Computed values

| compound | space group | theory | remark | result |
|---|---|---|---|---|
| ScAsO4 | P21/c | WC | - | hole mass (harmonic mean over directions) 2.063 m_e |
| AuBrCs2 | #63 | DFT-r2SCAN | - | hole mass (harmonic mean over directions) 0.593 m_e |
| WTeCl4 | P-1 | rev-vdW-DF2 | - | hole mass (harmonic mean over directions) 1.285 m_e |
| GaNbO4 | P2/c | WC | doubtful | hole mass (harmonic mean over directions) 2.041 m_e |
| BeCd2S5Zn2 | #44 | DFT-PBEsol | - | hole mass (harmonic mean over directions) 0.376 m_e; shear modulus (Hill average) 28.58 GPa; Young's modulus (Hill average) 75.94 GPa; Poisson's ratio (Hill average) 0.329; longitudinal speed of sound in a polycrystal 5.083 km/s |
| CsHgNaTe2 | #119 | vdW-DF-C09 | - | hole mass (harmonic mean over directions) 0.173 m_e; shear modulus (Hill average) 12.19 GPa; Young's modulus (Hill average) 30.68 GPa; elastic constant C11 40.33 GPa; elastic constant C12 10.86 GPa |
| InO3Sb | #160 | LAK | doubtful | hole mass (harmonic mean over directions) 2.031 m_e |
| HfMn2O6 | #162 | DFT-HSE06 | not the ground state | hole mass (harmonic mean over directions) 1.629 m_e; largest spin moment on one atom 2.708 μB |
| I4KLi2Rb | #38 | DFT-r2SCAN | - | hole mass (harmonic mean over directions) 1.030 m_e; highest zone-centre vibration of the computed cell 314.0 cm⁻¹ |
| MgPb3SnTe5 | #160 | DFT-r2SCAN | - | hole mass (harmonic mean over directions) 0.130 m_e |
| MgSiP2O8 | C2/m | MGGAC | - | hole mass (harmonic mean over directions) 1.766 m_e |
| AuCsRbSb | #11 | DFT-PBEsol | - | hole mass (harmonic mean over directions) 1.227 m_e; shear modulus (Hill average) 6.29 GPa; Young's modulus (Hill average) 16.64 GPa; Poisson's ratio (Hill average) 0.324; longitudinal speed of sound in a polycrystal 2.036 km/s |
| perovskite GaO3Y | - | HISS | - | hole mass (harmonic mean over directions) 1.305 m_e |
| Ge2SSnTe2 | #156 | DFT-r2SCAN | - | hole mass (harmonic mean over directions) 0.232 m_e |
| K2S4SnTh | #10 | DFT-r2SCAN | - | hole mass (harmonic mean over directions) 0.602 m_e; highest zone-centre vibration of the computed cell 288.7 cm⁻¹ |
| CsI2Li | #129 | MS0 | - | hole mass (harmonic mean over directions) 0.693 m_e |
| Cu6S3SeTl2 | #8 | DFT (LDA) | doubtful: the gap is so narrow that the bands may be inverted | hole mass (harmonic mean over directions) 0.412 m_e |
| AgHg2ScSe4 | #121 | SOGGA | - | hole mass (harmonic mean over directions) 1.441 m_e |
| Cu2MgTe2 | #166 | DFT-PBEsol | - | hole mass (harmonic mean over directions) 0.332 m_e; elastic constant C11 95.96 GPa; elastic constant C12 44.21 GPa; elastic constant C13 36.56 GPa; elastic constant C33 140.8 GPa |
| Cd3Se4Zn | #8 | DFT (LDA) | - | hole mass (harmonic mean over directions) 0.157 m_e; shear modulus (Hill average) 18.60 GPa; Young's modulus (Hill average) 50.45 GPa; Poisson's ratio (Hill average) 0.357; longitudinal speed of sound in a polycrystal 3.815 km/s; transverse speed of sound in a polycrystal 1.801 km/s |
| O2PbS2SrZn2 | #156 | rev-vdW-DF2 | doubtful | hole mass (harmonic mean over directions) 1.423 m_e |
| BrCoI3Zn | #1 | HSE06+D3(BJ) | doubtful | hole mass (harmonic mean over directions) 0.691 m_e |
| Cd3SnTe4 | I-42m | DFT-PBEsol | - | hole mass (harmonic mean over directions) 0.587 m_e |
| Pb2CdSSe2 | P-3m1 | DFT-PBEsol | - | hole mass (harmonic mean over directions) 0.287 m_e; shear modulus (Hill average) 24.62 GPa; Young's modulus (Hill average) 65.17 GPa; elastic constant C11 92.53 GPa; elastic constant C12 45.45 GPa |
| B2F2O2PbS | #8 | rVV10 | doubtful | hole mass (harmonic mean over directions) 1.014 m_e |
| AsAuS2 | #2 | OFR2 | - | hole mass (harmonic mean over directions) 0.454 m_e |
| Ba3Br4I4Sr | #107 | DFT-PBEsol | - | hole mass (harmonic mean over directions) 0.887 m_e; shear modulus (Hill average) 6.85 GPa; Young's modulus (Hill average) 18.93 GPa; highest zone-centre vibration of the computed cell 145.1 cm⁻¹; energy of mixing from BaBrI and SrBrI in the P4/nmm structure 3.156 meV/atom; Poisson's ratio (Hill average) 0.382 |
| Be2CdS4Zn | #6 | vdW-DF-cx | doubtful | hole mass (harmonic mean over directions) 0.851 m_e |
| Ge2HfO8Pb | #35 | DFT-r2SCAN | - | hole mass (harmonic mean over directions) 1.837 m_e |
| Ca2CuInS4 | #121 | DFT-r2SCAN | doubtful | hole mass (harmonic mean over directions) 5.997 m_e |
| Ag2S2SiTe | #44 | TASK | - | hole mass (harmonic mean over directions) 0.433 m_e |
| GePtZr | #216 | DFT-PBEsol | - | hole mass (harmonic mean over directions) 0.393 m_e; shear modulus (Hill average) 65.08 GPa; Young's modulus (Hill average) 171.9 GPa; elastic constant C11 224.8 GPa; elastic constant C12 127.3 GPa |